First-principles data

Formula	System	Method	Remark	Lower end of the estimated range of log10 of the TiN(100) versus Si3N4 uptake-rate ratio at 150 °C	Lower end of the estimated range of log10 of the TiN(100) versus Si3N4 uptake-rate ratio at 250 °C	Lower end of the estimated range of log10 of the TiN(100) versus Si3N4 uptake-rate ratio at 350 °C	Upper limit of the base-10 logarithm of the uptake rate on TiN(100) relative to Si3N4 at 150 °C	Upper limit of the base-10 logarithm of the uptake rate on TiN(100) relative to Si3N4 at 250 °C	Upper limit of the base-10 logarithm of the uptake rate on TiN(100) relative to Si3N4 at 350 °C
clean (100) face of TiN versus amorphous Si3N4 carrying 4.3 NH2 and 4.3 NH groups per square nanometer	initial uptake of (1-ethyl-1,4-cyclohexadiene)(ethylbenzene)ruthenium after the inhibitor trimethoxy(propyl)silane (100 Pa; a layer with a one-molecule gap in each cell wherever it stays), precursor pressure of 10 Pa	transition-state theory on rev-vdW-DF2//r2SCAN+rVV10 (no better than guessing on published processes)	this method missed its lab check on sticking probabilities; first steps on ideal surfaces, not a film's selectivity; one patch of a glass that a learned potential made; the limits are for a further step that takes 1 s or no time; the slab has a lower form; this approach missed its lab check on selectivity	5.5	4.7	4.2	11.6	8.9	7.2